Q: What does r2SCAN give for HgZn2Sb3 [P2_1/c]?
A: The E_f is -0.01 eV per atom.